Computed values

[DD-PBE0 on HSE06 geometries] wurtzite gallium nitride, germanium–lithium complex (Ge_Ga–Li_Ga), charge +1, spin 1, about C1 symmetry, nucleus: Ga with 4 N at 1.93 to 1.95 Å, 3.88 Å from the atom with the most spin (remark: the isotropic part lacks core polarization): Fermi contact term for ⁶⁹Ga = -52.4 MHz, Ga-69 dipolar hyperfine constant A_dip (A∥ = A_iso + 2A_dip) = 1.29 MHz